Computed values

Compound & System & Functional & Remark & E(heaped or upright) − E(flat-lying) [eV] \\
\hline
a 6-atom Zn cluster on bare MgO(100) & unreacted with the surface & HSE06+D3(BJ)//r²SCAN+rVV10 & the same calculation in r2SCAN+rVV10 missed its lab check; a larger cell may hold a lower, longer shape; the flat form isn't level & 0.09 \\